Calculated properties

compound & symmetry & case & theory & remark & result \\
\hline
sodium iron arsenide (NaFeAs) & P4/nmm & +2.4% biaxial strain in the (001) plane, other dimensions held & GGA-PBEsol & - & mean NN distance 2.557 angstrom; shortest Fe–X distance (X in the first shell) 2.328 angstrom; longest Fe–neighbour distance in the first coordination sphere 2.328 angstrom \\
Ge2Sc2Te5 & P-3m1 & - & GGA-PBEsol & - & calculated smallest direct gap 0.684 eV \\
As2Br2ClI3 & - & ultrathin sheet & GGA-PBE & - & calculated bandgap 2.41 eV \\
PbS2Ta & P63/mmc & - & r²SCAN & - & V/N 21.9 Å^3/atom \\
Ba3Nb4Pb3S16 & C2/m & - & GGA-PBEsol & - & me* 0.83 m0 \\
C2SiTaTi2 & P-6m2 & - & LAK & doubtful: it includes the strain energy of another functional's geometry & formation enthalpy -0.76 eV/atom \\
MoReSe4 & P-6m2 & on the lattice of MoReS4 & SCAN & - & average DOS within approximately ±0.2 eV of the Fermi level 0.406 states/eV per atom \\
MoSeTe & - & ultrathin sheet & rev-vdW-DF2 & without LO-TO splitting & ω_max(Γ) 316 1/cm \\